Computed values

CsNa₂As [#166] was studied in DFT (PBEsol), where its volume equals 33.4 Å3/atom.
C₈H₇SbO₂ [#4] was studied in r²SCAN+rVV10 (remark: doubtful: it includes the strain energy of another functional's geometry), where its formation energy equals -0.08 eV atom⁻¹.
W₃Se₃S₂Te [#8] (+4.5% [100]/[010] shear strain) was studied in GFN1-xTB (tight binding) (remark: doubtful: it relaxed to a cell whose proportions differ from the given one's by over 8%), where its calculated minimum vertical band gap equals 1.151 eV.
Within optB88-vdW, MnFe₄ [#12] is found to have an average DOS within approximately ±0.2 eV of the Fermi level of 1.016 states/eV per atom, a spin polarization ratio near the Fermi energy of 39.21 % and a maximum spin magnetic moment on a single atom of 2.127 μ_B.
TaNb₂Ni₂Al₇ [#8] ((100) in-plane biaxial strain of -1%) was studied in MACE-MPA-0 (machine-learned potential), where its energy difference ΔE with respect to the unstrained lattice equals 3.078 meV per atom and its average in-plane stress (tensile positive) equals -3.335 GPa.
SbSe [#44] was studied in LAK, where its average DOS within approximately ±0.2 eV of the Fermi level equals 0.031 states/eV per atom.
PtAg₃Cu₄ [#25] was studied in vdW-DF-C09, where its average DOS within approximately ±0.2 eV of the Fermi level equals 0.245 states/eV per atom.
Within RPA@r²SCAN, Ca₂HfBiO₆ [#12] is found to have a formation energy of -2.70 eV atom⁻¹.
Within LDA (VWN), Ti₃MnFe₂ [#123] (remark: doubtful) is found to have an average DOS within approximately ±0.2 eV of the Fermi level of 0.742 states/eV per atom and a maximum spin magnetic moment on a single atom of 0.001 μ_B.
Within DFT (PBEsol), Mn₃Pd₅ [#123] (ferromagnetic (110) sheets with alternating magnetization) is found to have a net spin moment of 0.00 μB/atom.
Cu₄Cd₂SnSiS₂Se₆ [#8] (uniaxially strained by +1% along [001]) was studied in SevenNet-l3i5 (machine-learned potential), where its volume equals 23.4 Å3/atom.
Within r²SCAN+D3(BJ), TcF₆ [#148] is found to have an average DOS within approximately ±0.2 eV of the Fermi level of 1.775 states/eV per atom.
Within HSE06 hybrid DFT, Cu2SiSe2S [Cmc21] is found to have a calculated minimum vertical band gap of 2.227 eV and a direction-averaged hole mass m_h (harmonic mean) of 0.660 m_0.
Within DFT (PBEsol), SrFe₂Se₄ [#87] ((001) in-plane biaxial strain of +1.6%) is found to have a net spin moment of 0.18 μB/atom.
Bi₃SbS₃ [#11] (+2% (100) biaxial strain, out-of-plane dimension fixed) was studied in r2SCAN meta-GGA, where its direction-averaged hole mass m_h (harmonic mean) equals 0.384 m_0, its energy difference ΔE with respect to the unstrained lattice equals 4.826 meV per atom and its average in-plane stress (tensile positive) equals 1.161 GPa.
Within HSE06 hybrid DFT, CsK₂Ag₃C₆ [#12] is found to have a calculated minimum vertical band gap of 3.788 eV and a direction-averaged hole mass m_h (harmonic mean) of 1.022 m_0.
TiW₂Ga₃ [#65] was studied in WC, where its average DOS within approximately ±0.2 eV of the Fermi level equals 0.568 states/eV per atom.
Within MACE-MPA-0 (machine-learned potential), RhCo₆Pt [#123] ((100) in-plane biaxial strain of -1.5%) is found to have a volume of 11.9 Å3/atom.
Within r²SCANh, Ba3Sc2Bi4 [C2/m] is found to have a calculated bandgap energy of 1.00 eV.
AlB2-type CrB2 [P6/mmm] (-1.5% biaxial strain in the (0001) plane) was studied in PBEsol+SOC, where its net spin moment equals 0.25 μB/atom.
PbHg₃SSe₃ [#156] (-4.5% (0001) biaxial strain, out-of-plane dimension fixed) was studied in HSE06 hybrid DFT, where its calculated minimum vertical band gap equals 0.800 eV, its energy difference ΔE with respect to the unstrained lattice equals 43.01 meV per atom and its average in-plane stress (tensile positive) equals -5.357 GPa.
PdSnSe₄ [#12] (input structure in space group P-1) was studied in HSE06 hybrid DFT (remark: doubtful: it includes the strain energy of another functional's geometry), where its formation energy equals -0.35 eV atom⁻¹.
LaLuS₃ [#62] was studied in r2SCAN meta-GGA, where its formation energy equals -2.46 eV atom⁻¹.
LaPd4Ag [F-43m] was studied in r2SCAN meta-GGA, where its formation energy equals -0.57 eV atom⁻¹.